Computed values

Formula  Space group  System  Method  Calculated band gap [eV]  lab value
Ti2CoPd  P4/mmm, tetragonal  -  LDA  0.00  -
YFeB  P4/nmm, tetragonal  (100)-oriented surface, 12.3 Å film  PBEsol  0.00  -
La2Ni2Sn  P4/mbm, tetragonal  (100)-oriented surface, 7.5 Å film  r2SCAN+rVV10  0.00  -
Sb2AsTe2  C2/m, monoclinic  -  HSE12s  0.00  -
Ga2Te3 (gallium sesquitelluride)  Cc, monoclinic  -  M06-HF  6.20  Ga2Te3 (sphalerite type, F-43m): band gap = 1.1 eV
CaZn2GaAl  I-4m2  -  LDA  0.00  -
Sc2PdPt3Zn3  Cm, monoclinic  -  PBEsol  0.00  -
RbGaPH  P3m1, trigonal  (11-20)-oriented surface, 3.9 Å film  HISS  2.91  -
Fr2NaAgS2  C2/m  -  r²SCAN  1.92  -
MoCo2Ni  Fmmm, orthorhombic  -  HSE06  0.00  -
Ca4In2Ga2P3N  I4mm, tetragonal  -  MGGAC  0.00  -
Ni2Sn  P63/mmc  -  HISS  0.00  -
Co2Pt3  I4/mmm  (110) surface, 5.7 Å film  HSE12s  0.00  -
Ca2ZnO3  Cmc2_1, orthorhombic  (100)-oriented surface, 11.2 Å film  HSE12s  3.34  -
CaBiSbO6  P312  -  GW (G0W0 from r2SCAN)  3.82  -
Ga6Al4As5P3Sb2  C2, monoclinic  -  r²SCAN  1.05  -